Simulation summary

crystal	space group	case	theory	computed band gap [eV]	experimental value
half-Heusler NaCdAs	-	-	SCAN+rVV10	0.00	-
orthorhombic ZrIrCu	Cmcm	under 15 GPa pressure	DFT-HSE06	0.00	-
tetragonal Sc3AlN4	I4/mmm	+1% (001) biaxial strain	DFT-HSE06	1.41	-
orthorhombic Mg2GeO4	Imma	-	DFT-PBEsol	2.98	Mg2GeO4 (spinel, Fd-3m): optical gap 5.1 eV (film, spectroscopic ellipsometry)
CsH2I	Pmmn	+1.6% biaxial strain in the (001) plane	HISS	5.83	-
tetragonal Zn2STe	P-4m2	uniaxial [001] strain of +1.6%, laterally clamped	MN12-L	1.15	unstrained ZnS0.5Te0.5 (alloy): band gap 2.36 eV
tetragonal TiGeO4	I-4m2	-	DFT-PBEsol	2.54	-
cubic Ta3Mo	Fm-3m	-	AM05+SOC	0.00	-